Q: What does BEEF-vdW give for Sb incorporated on the Si sublattice in orthorhombic IrPtSi$_{4}$ (space group #70) (substitution level 1/16)?
A: The density of states within about 0.4 eV of the Fermi energy is 0.203 states/eV per atom.

Q: What does DFT-r2SCAN give for RhP3 (space group Im-3)?
A: The density of states within about 0.4 eV of the Fermi energy is 0.122 states/eV per atom.

Task: estimate the r2SCAN+SOC result for a neutral In antisite on the Rh site (site 1 of 3) in tetragonal Ca$_{2}$Rh$_{4}$InGa$_{3}$ (space group #115) (30-atom host supercell).
Answer: density of states within about 0.4 eV of the Fermi energy 0.429 states/eV per atom

Task: estimate the DFT-PBEsol result for a neutral missing Pd atom (site 3 of 3) in tetragonal La$_{2}$Pd$_{4}$As$_{3}$P (space group #115) (40-atom host supercell).
Answer: density of states within about 0.4 eV of the Fermi energy 0.418 states/eV per atom

Task: estimate the DFT (LDA) result for La incorporated on the Hf sublattice (15-fold site) in trigonal Hf$_{5}$Si$_{3}$ (space group #162) (substitution level 1/30).
Answer: density of states within about 0.4 eV of the Fermi energy 0.517 states/eV per atom

Task: estimate the LAK result for W incorporated on the Nb sublattice (next to 2 Au and 12 Nb) in tetragonal Nb$_{3}$Au$_{2}$ (space group #139) (with 16.7% tungsten).
Answer: density of states within about 0.4 eV of the Fermi energy 0.590 states/eV per atom

Task: estimate the DFT-HSE06 result for Mn substituting for Fe in Zr3FeSi3 (space group C2/m) (1 in 6).
Answer: density of states within about 0.4 eV of the Fermi energy 0.308 states/eV per atom

Task: estimate the vdW-DF3-opt1 result for Al substituting for B in IrB (space group P63/mmc) (1 in 16).
Answer: density of states within about 0.4 eV of the Fermi energy 0.163 states/eV per atom

Task: estimate the DFT (LDA) result for a neutral native Sc interstitial in cubic ScCu$_{6}$O$_{8}$ (space group #225) (30-atom host supercell).
Answer: density of states within about 0.4 eV of the Fermi energy 0.425 states/eV per atom

Task: estimate the rev-vdW-DF2 result for tetragonal AgAl$_{4}$ (space group #87).
Answer: density of states within about 0.4 eV of the Fermi energy 0.369 states/eV per atom

Task: estimate the DFT-r2SCAN result for monoclinic BaCaZn$_{2}$Sn$_{2}$ (space group #8).
Answer: density of states within about 0.4 eV of the Fermi energy 0.209 states/eV per atom

Task: estimate the DFT-PBEsol result for Sn incorporated on the Nb sublattice in cubic Nb$_{3}$Mo$_{5}$ (space group #229) (substitution level 1/12).
Answer: density of states within about 0.4 eV of the Fermi energy 0.660 states/eV per atom